First-principles data

We ran rev-vdW-DF2 on a neutral N vacancy (next to 4 W) in trigonal titanium tungsten nitride (TiWN₂) (P3m1) (32-atom supercell) and found that its density of states N(E) averaged over approximately EF ± 0.4 eV is 0.513 states/eV per atom.
We ran vdW-DF2 on a neutral W-on-vanadium antisite in tetragonal intermetallic V₄W₅ (I4/mmm) (W-rich limit, 27-atom supercell) (remark: doubtful: it includes the strain energy of another functional's geometry) and found that its formation energy is 0.3 eV.
When a tetragonal intermetallic SrPdAl₃(100) slab (I4mm) (10.8 Å thick layer) is calculated with r2SCAN+rVV10, the theoretical bandgap energy is 0.0 eV.
When the (010) face of orthorhombic manganese cobalt aluminum boride (MnCoAlB₂) (Amm2) (8.7 Å thick layer) is calculated with HSE06 hybrid DFT, the vacuum work function is 4.9 eV.
When the (010) face of monoclinic calcium lanthanum copper telluride (CaLaCuTe₃) (P2₁/m) (8.6 Å thick layer) is calculated with DFT (PBEsol), the ionisation energy is 4.6 eV.
We ran DFT (PBEsol) on a (0001) thin film of intermetallic Ti₃W₄ (approx. thickness: 13 Å, orientation: {111} (parent cubic basis)) and found that its lattice constant a is 4.473 Å, its avg. NN distance rNN is 2.614 Å and its thickness excluding van der Waals radii is 11.21 Å.
We ran TM on tetragonal intermetallic CoRuNiGa₃ (I4/mmm) and found that its density of states N(E) averaged over approximately EF ± 0.4 eV is 0.344 states/eV per atom.
We ran HSE06 hybrid DFT on monoclinic intermetallic Fe₈Ir (C2/m) and found that its theoretical bandgap energy is 0.0 eV.
When a (111) thin film of niobium (Nb) (~11 Å thick) is calculated with DFT (PBEsol), the density of states N(E) averaged over approximately EF ± 0.2 eV is 0.865 states/eV per atom.
We ran DFT (PBEsol) on Cd2HgTe3 (Cc) and found that its atomic volume is 34 A^3/atom.
We ran HSE03 on CaMgAsO4F (C2/c) and found that its theoretical widest DOS gap near the Fermi level EF is 6.047 eV and its theoretical occupied-unoccupied gap is 6.047 eV.
When a free-standing 2D crystal of rhombohedral Pt₃TeS₄Se (R3) (1L) is calculated with vdW-DF-cx (remark: doubtful), the ionisation energy is 5.6 eV.
When Cd on the Ag site (site 2 of 2) in tetragonal magnesium silver tin selenide (MgAg₂SnSe₄) (I4̄) (1/8 substitution) is calculated with DFT (PBEsol), the theoretical occupied-unoccupied gap is 0.000 eV.
When a trigonal Ge₃Si₂C(112̄0) slab (P3m1) (9.3 Å thick layer) is calculated with HSE06 hybrid DFT (remark: doubtful: the gap is so narrow that the bands may be crossed or inverted), the theoretical bandgap energy is 0.1 eV.
When a neutral C-on-Al antisite (site 1 of 2) in monoclinic hafnium niobium aluminum carbide (Hf₄Nb₂Al₃C₃) (C2/c) (24-atom supercell) is calculated with HSE06 hybrid DFT, the density of states N(E) averaged over approximately EF ± 0.4 eV is 0.280 states/eV per atom.
When monoclinic MnBSi (P2₁/m) is calculated with PBEsol+SOC, the density of states N(E) averaged over approximately EF ± 0.2 eV is 0.177 states/eV per atom.